Calculated properties

Compound	Symmetry	Case	Functional	log Li-ion conductivity (or upper bound) at 600 K with 2% Li vacancies [log₁₀ of S/cm]	Activation energy of lithium self-diffusion with 2% vacancies on the lithium sublattice from molecular dynamics with a DFT-corrected interatomic potential [eV]
Li2TeO4	C2/c	element: Li, temperature: 600, vacancies: 2	PET-MAD corrected by r2SCAN, by classical dynamics	-0.99	0.35